DFT results

- orthorhombic zinc silicon nitride(100) surface [No. 33], film thickness 10.5 Å: r2SCAN E_vac − E_CBM 3.22 eV